Calculated properties

Task: estimate the r²SCAN+rVV10 result for C30H39N3O7 (No. 1).
Answer: electron density of states mass 9.0 m_e, effective density of conduction states at 300 K 6.8e+20 per cm³, distance to the next conduction band 0.07 eV, hole mass 43 m_e, hole density of states mass 11 m_e and effective density of valence states at 300 K 9.2e+20 per cm³

Q: What does DFT-r2SCAN give for lanthanum formate (No. 160)?
A: The electron density of states mass is 3.6 m_e, the effective density of conduction states at 300 K is 1.7e+20 per cm³, the distance to the next conduction band is 0.00 eV, the hole mass is 2.6 m_e, the hole density of states mass is 16 m_e and the effective density of valence states at 300 K is 1.6e+21 per cm³.

Task: estimate the DFT-r2SCAN result for NOU (No. 62).
Answer: electron density of states mass 13 m_e, effective density of conduction states at 300 K 1.2e+21 per cm³, distance to the next conduction band of its spin 0.00 eV, hole mass 5.1 m_e, hole density of states mass 4.9 m_e and effective density of valence states at 300 K 2.7e+20 per cm³

Q: What does DFT-r2SCAN give for CuSnSbO6 (P42nm)?
A: The electron density of states mass is 11 m_e, the effective density of conduction states at 300 K is 9.2e+20 per cm³, the distance to the next conduction band of its spin is 0.00 eV, the hole mass is 1.7 m_e, the hole density of states mass is 1.6 m_e and the effective density of valence states at 300 K is 5e+19 per cm³.

Q: What does r²SCAN+rVV10 give for C20H20N2O6 (No. 2)?
A: The electron density of states mass is 3.8 m_e, the effective density of conduction states at 300 K is 1.9e+20 per cm³, the distance to the next conduction band is 0.65 eV, the hole mass is 5.5 m_e, the hole density of states mass is 5.6 m_e and the effective density of valence states at 300 K is 3.3e+20 per cm³.

Task: estimate the r²SCAN+rVV10 result for K4P2Zn (No. 166).
Answer: electron density of states mass 0.30 m_e, effective density of conduction states at 300 K 4.1e+18 per cm³, distance to the next conduction band 1.80 eV, hole mass 4.3 m_e, hole density of states mass 12 m_e and effective density of valence states at 300 K 1e+21 per cm³

Q: What does r²SCAN+rVV10 give for Br8Na6Pb (No. 225)?
A: The electron density of states mass is 1.9 m_e, the effective density of conduction states at 300 K is 6.8e+19 per cm³, the distance to the next conduction band is 0.38 eV, the hole mass is 2.2 m_e, the hole density of states mass is 8.2 m_e and the effective density of valence states at 300 K is 5.9e+20 per cm³.

Q: What does DFT-r2SCAN give for O3PtZn (No. 148)?
A: The electron density of states mass is 4.5 m_e, the effective density of conduction states at 300 K is 2.4e+20 per cm³, the distance to the next conduction band is 0.56 eV, the hole mass is 1.9 m_e, the hole density of states mass is 6.3 m_e and the effective density of valence states at 300 K is 4e+20 per cm³.

Q: What does r²SCAN+U+rVV10 give for Cl8CrFe2 (No. 8)?
A: The electron density of states mass is 12 m_e, the effective density of conduction states at 300 K is 9.8e+20 per cm³, the distance to the next conduction band of its spin is 0.00 eV, the distance to the conduction bottom of the other spin is 1.96 eV, the hole mass is 12 m_e and the hole density of states mass is 8.4 m_e.

Q: What does DFT-r2SCAN give for Pb3Ga3SbSi2O14 (P321)?
A: The electron density of states mass is 0.53 m_e, the effective density of conduction states at 300 K is 9.6e+18 per cm³, the distance to the next conduction band is 1.62 eV, the hole mass is 1.9 m_e, the hole density of states mass is 2.7 m_e and the effective density of valence states at 300 K is 1.1e+20 per cm³.

Q: What does DFT-r2SCAN give for Tl2PbRuF8 (P2/m)?
A: The electron density of states mass is 15 m_e, the effective density of conduction states at 300 K is 1.5e+21 per cm³, the distance to the next conduction band of its spin is 0.00 eV, the hole mass is 3.8 m_e, the hole density of states mass is 9.1 m_e and the effective density of valence states at 300 K is 6.9e+20 per cm³.

Task: estimate the DFT-r2SCAN result for silver molybdate (No. 8).
Answer: electron density of states mass 0.97 m_e, effective density of conduction states at 300 K 2.4e+19 per cm³, distance to the next conduction band 0.81 eV, hole mass 3.7 m_e, hole density of states mass 6.9 m_e and effective density of valence states at 300 K 4.6e+20 per cm³